First-principles data

Calculations on a C adatom dangling bond above a second-layer C, backed by three Si, near the nitrided SiO2/4H-SiC interface on the polar faces (0.5 Å into the amorphous SiO2 from interface 1, the Si face, (0001), of 4H-SiC against nitrided SiO2, total charge -1, reaction: C-H + H in a bond of the channel → bare C + H2) with r2SCAN (remark: one path at one site in one model; the bonds that change differ from those named; a lower spin state wasn't relaxed; the same calculation in HSE06 missed its lab check) yield a forward barrier of 4.35 eV, a reverse barrier of 0.93 eV and a reaction energy (final less initial state) of 3.41 eV.